First-principles data

At the DFT (r2SCAN) level, Pa1 Sb2 (space group P4/nmm) shows a heat of formation of -0.63 eV atom⁻¹. According to DFT (r2SCAN), Mo1 Si8 V1 W2 (space group P-1) (remark: doubtful: it includes the strain energy of another functional's geometry) has a heat of formation of -0.37 eV atom⁻¹. According to SevenNet-0 (machine-learned potential), ZrSiN2O (space group Cm) has a heat of formation of -1.72 eV atom⁻¹. According to LAK, Hf2Se3S (space group P-3m1) (remark: doubtful: it includes the strain energy of another functional's geometry) has a heat of formation of -1.54 eV atom⁻¹. According to PET-MAD-S 1.6 (machine-learned potential), ordered Al0.5Ga0.5P (space group Cm) has a heat of formation of -0.41 eV atom⁻¹. According to DFT-PBEsol, Nb3 Ni8 (space group C2/m) (remark: doubtful: it includes the strain energy of another functional's geometry) has a heat of formation of -0.30 eV atom⁻¹. According to MS2, ordered MoSSe0.25Te0.75 (space group P3m1) (remark: doubtful: it includes the strain energy of another functional's geometry) has a heat of formation of -0.60 eV atom⁻¹. At the DFT-PBEsol level, MnFe3 (space group R-3m) (remark: doubtful) shows a heat of formation of 0.05 eV atom⁻¹. At the r2SCAN+D3(BJ) level, Bi3 S2 Sb1 Se4 (space group Cm) shows a heat of formation of -0.41 eV atom⁻¹. According to rev-vdW-DF2, Cl6 Fe1 Ti1 (space group R3) has a heat of formation of -1.39 eV atom⁻¹. At the DFT-PBE level, Al5 Au2 Cu3 (space group C2/m) shows a heat of formation of -0.26 eV atom⁻¹. At the DFT-PBEsol level, HfZrGe2O8 (space group I-4) shows a heat of formation of -2.66 eV atom⁻¹. At the MACE-MPA-0 (machine-learned potential) level, ordered CdS0.8Se0.2 (space group Imm2) shows a heat of formation of -0.64 eV atom⁻¹. At the DFT (LDA) level, Cd2 O6 Sn1 Ti1 (space group R3) shows a heat of formation of -2.13 eV atom⁻¹. At the SevenNet-l3i5 (machine-learned potential) level, Ge4 Hf4 Sc1 Si4 Zr3 (space group Cm) shows a heat of formation of -0.79 eV atom⁻¹. At the PET-OMAD-S+D3(BJ) (machine-learned potential) level, As1 Li3 (space group P6/mmm) shows a heat of formation of -0.55 eV atom⁻¹. In experiments on As1 Li3 (P63/mmc), the formation enthalpy is -340 kJ/mol.